Simulation summary

clean RuAl(110), surface Ru atom (bonded to 6 Al and 4 Ru, and to 2 C of the adsorbate; 0.1 Å above the adsorbate-free surface's top heavy atom) beside intact adsorbed acetylacetone (enol), coverage = 1.00/nm2 | RPBE ΔSCF on r2SCAN+rVV10 geometries (remark: its lab check passed, but had no case like this; its calibration, in a metal, may not carry over) | core-level Ru 3d5/2 binding energy (from the Fermi level, calibrated to one measured line): 278.91 eV